At the GAM level, MgCd2ZnS4 (space group P-42m) (on the lattice of MgCd2ZnSe4) shows a computed band-gap energy of 1.37 eV. According to HSE06+D3(BJ), SiO2 (space group P-3m1) has a computed band-gap energy of 8.58 eV. In experiments on SiO2 (phase not stated), the band gap is 9.0 eV (300 K). According to B1WC, Pb2Sn2SeTe3 (space group C2/m) has a computed band-gap energy of 0.67 eV. According to HSEsol, CdZn7S6Se2 (space group P3m1) has a computed band-gap energy of 2.36 eV. According to HSE06, TaSn2S4Se2 (space group C2/m) has a computed band-gap energy of 0.00 eV. At the BEEF-vdW level, PdNi2 (space group P-3m1) shows a computed band-gap energy of 0.00 eV. At the evGW0@r2SCAN level, PbAg2SnS4 (space group I222) (started as I222 (form 1)) shows a computed band-gap energy of 0.89 eV. At the HISS level, Lu2Br5 (space group P21/m) (+3% uniaxial strain along [010], other dimensions held) shows a computed band-gap energy of 0.00 eV. According to HSEsol, HgCdSeTe (space group R3m) (on the lattice of HgZnSeTe) has a computed band-gap energy of 0.17 eV. At the PBEsol level, IrSnTe4 (space group C2/m) shows a computed band-gap energy of 0.00 eV. According to MS1, Sn2SiPTe2 (space group P-4m2) has a computed band-gap energy of 0.00 eV. At the rVV10 level, C30H15IN9 (space group P1) (at 3 GPa) shows a computed band-gap energy of 0.00 eV.